Simulation summary

r2SCAN predicts that Mg₆SnO₈ (Fm-3m) has a calculated band-gap energy of 4.66 eV.

r2SCAN+U predicts that Ni₅O₄(AsO₄)₂ (C2) has a calculated band-gap energy of 0.12 eV.